First-principles data

At the r2SCANh level, KGaBr6 (P1, #1) (-3% uniaxial strain along [001], other dimensions held) shows a calculated lowest direct band-gap energy E_dir of 3.198 eV.
At the HSE06+D3(BJ) level, CH4N2Te (P4/nmm) shows a calculated lowest direct band-gap energy E_dir of 3.806 eV.
According to r2SCAN, CI4 (tetraiodomethane) (I-42m, #121) has a calculated lowest direct band-gap energy E_dir of 1.194 eV.
According to r2SCAN+D3(BJ), Rn (Fm-3m, #225) has a calculated lowest direct band-gap energy E_dir of 5.524 eV.